r2SCAN meta-GGA run on amorphous InGaZnO4 with a low mass density of 4.75 g cm⁻³, O atom (bonded to 1 In, 1 Ga and 2 Zn; 2.62 Å from the defect) at an O vacancy holding one H (charge -1; as H on metal; the missing O was bonded to 1 In, 1 Ga and 2 Zn; nearest metals Zn at 1.7 Å, Ga at 2.0 Å, Zn at 2.3 Å, In at 2.5 Å and Zn at 3.2 Å) (remark: such values missed their lab check; a learned potential made the glass; it may ionize in a larger cell; metals trap two of the electrons, and in HSE06 such forms are almost never as stable as charge +1) finished: NQCC C_Q for ¹⁷O = 2.84 MHz, η_Q = 0.28